Computed values

[r2SCAN+rVV10] substrate-free HfO2 film with a thickness of 8 cation layers, cut parallel to the (101) plane of the polar Pca21 crystal, Ps along c, 1 × (F⁻ adsorbed on the + face, F replacing O on the − face) per cell of area 36 Å² (remark: not checked against measurements): cation-plane spacing d(1–2), numbered inwards from the face at the positive end of the polarisation = 1.654 angstrom, cation-plane spacing d(2–3), numbered inwards from the face at the positive end of the polarisation = 1.828 angstrom, cation-plane spacing d(3–4), numbered inwards from the face at the positive end of the polarisation = 1.817 angstrom, cation-plane spacing d(4–5), numbered inwards from the face at the positive end of the polarisation = 1.821 angstrom, cation-plane spacing d(5–6), numbered inwards from the face at the positive end of the polarisation = 1.778 angstrom, cation-plane spacing d(6–7), numbered inwards from the face at the positive end of the polarisation = 1.916 angstrom
[HISS + one-dimensional multiphonon theory with HSE06 coupling] Si, substitutional Rh (Rh_Si), M_tot = 0 μ_B at q = +1, M_tot = 1 μ_B at q = 0 (remark: from an extrapolated curve; other routes probably dominate; such values missed their lab check badly, and real capture can be far faster): electron capture cross section by direct multiphonon emission at room temperature for the defect in charge state +1 = 9.9e-20 cm²
[PBEsol ΔSCF on HSE06 geometries] HfO2/SiO2/Si(001) stack with La doping in the dielectric, mean line of the regular O atoms inside the amorphous HfO2 in a stack (remark: one small model of the interface; includes this model's interface dipole): O 1s core-level shift (CLS) from the average BE inside the amorphous SiO2 covering the channel's upper face = -2.09 eV
[transition-state theory on rev-vdW-DF2//r2SCAN+rVV10] a-SiO2 (4.1 OH/nm²), etch step (*O)SiF3 + COF2(g) → *OCOF + SiF4(g) (COF2 breaking the last Si-O back bond; once the site has reacted with 2 HF), Si site with initial Si-F bond lengths of 1.56, 1.57 and 1.57 Å and Si-O of 1.60 Å, cleavage of the 1.60 Å bond, 1.45 nm² surface cell (remark: r2SCAN+rVV10 missed its lab check on barriers; one patch of a glass that a learned potential made; one site of one small amorphous model; the surface is metastable, as it has a lower form): log10 reaction rate (s⁻¹ per free site, from gas, 1 Torr, 25 °C) = -21.1, log10 reaction rate (s⁻¹ per free site, from gas, 1 Torr, 250 °C) = -12.0, log10 reaction rate (s⁻¹ per free site, from gas, 1 Torr, 600 °C) = -6.9, log₁₀ of the surface reaction rate constant k (s⁻¹) from the adsorbed state at 25 °C = -16.3, log₁₀ of the surface reaction rate constant k (s⁻¹) from the adsorbed state at 250 °C = -4.7, log₁₀ of the surface reaction rate constant k (s⁻¹) from the adsorbed state at 600 °C = 1.5
[ωB97M-V//ωB97X-D3(BJ)] gaseous GaF3(PMe3), name: trifluoro(trimethylphosphine)gallium: cation ΔE_relax (neutral geometry → loosely bound fragments) = -1.46 eV
[r2SCAN+rVV10] wurtzite Al0.75Sc0.25N with Ca on 2.08% of the cation sites and O on 2.08% of the anion sites, zero stress, single Al35Sc12CaN47O SQS, monodomain state (remark: this method missed its lab check): piezo coefficient d33 = 15.9 pm/V, piezo coefficient d31 = -5.9 pm/V, piezo coefficient d15 = -2.9 pm/V, film piezoelectric modulus d33,f under substrate clamping, along c = 9.53 pm/V
[r2SCAN + Landauer transport] RuAl (CsCl structure) Σ3 (111)[1-10] STGB containing Si substituted for Ru, solute coverage 3.24 atoms/nm² (remark: this method missed its lab check on pure metals' clean boundaries; may not be converged): segregation-induced change in GB specific resistance = 0.56 fΩ m², resistance-area product = 2.06 fΩ m², average reflection probability R = 74.1 %, G/A (Landauer) = 0.3592 ×10¹⁵ S/m²
[CCSD(T)//ωB97X-D3(BJ)] Br⁻ production by DEA to gas-phase MoBr(CO)3 with Mo(CO)3 as the neutral fragment (remark: not checked against measurements): 0 K thermochemical limit for the reaction = -0.24 eV
[r2SCAN+rVV10] fluorinated wurtzite ZnO(10-10), with 11.9 F per nm², reaction Zn(NMe3)2* + 2 F* → Zn vacancy + ZnF2(NMe3)2(g) at a top Zn atom (originally bonded to 4 F and 1 O), 1.34 nm² cell (remark: not checked against measurements; a state may be metastable; the surface is metastable, as it has a lower form): E_des(etch product) = 3.19 eV
[rev-vdW-DF2] TiF3* on Si-terminated C54-TiSi2(111) precovered with 8.8 Si*/nm², lateral cell area: 1.36 nm²: adsorbate net charge from Bader charge analysis = 0.17 e, change in surface work function after adsorption = 0.30 eV, highest-frequency harmonic mode of the adsorbate = 734 cm-1
[DFT-HSE06] As1 Ga1, antisite Ga on the As sublattice (Ga_As), charge -1, spin 1/2, about C3v symmetry, nucleus: As with 4 Ga at 2.45 to 2.46 Å, 8.09 Å from the atom with the most spin, mean of 3 alike (remark: the isotropic part lacks core polarization; in a test radical the isotropic part was over 25% off the all-electron value): smallest-magnitude principal value of the ⁷⁵As hyperfine tensor = 7.25 MHz, ⁷⁵As hyperfine principal component A2 (ordered by magnitude) = 7.74 MHz, arsenic-75 hyperfine tensor eigenvalue with the largest absolute value = 24.8 MHz
[optB88-vdW//rev-vdW-DF2] NH2_ads on platinum (111) (remark: the same calculation in rev-vdW-DF2 missed its lab check): formation energy (reference species: NH3(g), H2(g)) = -0.14 eV
[B2GP-PLYP-D3(BJ)//ωB97X-D3(BJ)] the gas-phase dissociative electron attachment e⁻ + HfCl2I → HfCl2⁻ + I (remark: not checked against measurements; includes a large, rough spin-orbit shift): 0 K thermochemical limit for the reaction = 2.44 eV
[HSE06 + one-dimensional multiphonon theory] 4H-SiC, Mo substitutional on Si (Mo_Si), k configuration on the Si sublattice, M(q = +2) = 0 μ_B, M(q = +1) = 1 μ_B (remark: such values missed their lab check badly, and real capture can be far faster): hole trapping cross-section at room temperature, direct multiphonon mechanism, trap charge +1 before capture = 2.9e-19 cm², hole trapping cross-section at 150 K, direct multiphonon mechanism, trap charge +1 before capture = 4.9e-20 cm², hole trapping cross-section at 450 K, direct multiphonon mechanism, trap charge +1 before capture = 6.8e-19 cm², direct multiphonon rate coefficient for hole capture at room temperature into the defect with initial charge q = +1 = 2.7e-12 cm³/s, apparent activation energy Eσ for hole capture at charge +1, from the cross-section near 300 K = 0.06 eV
[DFT-HSE06] rhombohedral YOF, C substitutional on Y (C_Y): dNN(C–O) at q = +1 = 1.27 angstrom, off-centre displacement of the C atom at charge +1 = 1.27 angstrom, dNN(C–O) at q = -1 = 1.32 angstrom, off-centre displacement of the C atom at charge -1 = 1.53 angstrom, dNN(C–O) at q = -3 = 1.27 angstrom, off-centre displacement of the C atom at charge -3 = 1.95 angstrom
[optB86b-vdW] 5-layer stack of WS2 in AbA BcB AbA BcB CbC stacking, registry given bottom first, anions in caps (remark: not checked against measurements): van der Waals gap between the facing atomic planes of layers 1 and 2 from the bottom = 3.067 angstrom, van der Waals gap between the facing atomic planes of layers 2 and 3 from the bottom = 3.066 angstrom, van der Waals gap between the facing atomic planes of layers 3 and 4 from the bottom = 3.067 angstrom, van der Waals gap between the facing atomic planes of layers 4 and 5 from the bottom = 3.075 angstrom